At the r2SCAN meta-GGA level, Au$_6$Zn$_2$Ge in C2/m shows a Ge 4p PDOS per atom integrated over occupied states of 3.0 and a Ge 4p-band center vs. E$_F$ (occupied states) of -4.22 eV. According to r2SCAN meta-GGA, Sr$_5$(BO$_3$)$_3$Cl in C222$_1$ has a B 2p PDOS per atom integrated over occupied states of 1.0, a DOS-weighted average of E − E$_{VBM}$ over occupied B 2p states of -3.97 eV, an O 2p PDOS per atom integrated over occupied states of 5.1, a DOS-weighted average of E − E$_{VBM}$ over occupied O 2p states of -2.32 eV, a Cl 3p PDOS per atom integrated over occupied states of 5.7 and a DOS-weighted average of E − E$_{VBM}$ over occupied Cl 3p states of -2.67 eV.